Calculated properties

| compound | space group | case | functional | remark | net magnetization [Bohr magnetons per atom] | observed |
|---|---|---|---|---|---|---|
| TaTiV2O8 | Cm | - | r2SCAN+D3(BJ) | - | 0.25 | - |
| CuCr2O3 | C2/m | - | HSE06 | - | 0.17 | - |
| indium gallium copper oxide (InGaCuO4) | No. 160 | -1.5% [11-20] uniaxial strain | r2SCAN+D4 | - | 0.14 | - |
| chromium manganese iron boride (Cr4MnFeB4) | No. 83 | +0.75% [001] uniaxial strain | PBEsol | - | 0.31 | - |
| L21 TiCo2Mn | - | shear strain of +3.6% between the [110] and [001] directions | LDA | - | 1.22 | - |
| cadmium manganese titanium oxide (CdMnTi2O6) | No. 146 | (0001)-plane biaxial strain: +0.75% | PBE | - | 0.50 | - |
| MnNiGeO4 | No. 74 | - | PBE+U | - | 0.00 | - |
| EuRhP | P213 | - | PBE+U | - | 2.33 | - |
| tetramanganese nitride (Mn4N) | No. 221 | - | AM05 | - | 0.28 | saturation moment per atom = 0.192 μB (0 K) |
| V2WTiO8 | Pm | - | PBEsol | - | 0.27 | - |
| Mn-Fe-Co-Ni compound MnFeCoNi5 | No. 123 | in the MnFePtNi5 lattice | PBEsol | doubtful | 0.74 | - |
| Fe-Ni compound Fe2Ni | No. 164 | (0001)-plane biaxial strain: +2% | WC | - | 1.96 | - |